Simulation summary

When interstitial Mn in BiSbTe3 (P2/m) (an ordered alloy) is calculated with r2SCAN+rVV10, the shortest Mn–Te bond length, q = +2 is 2.86 Å.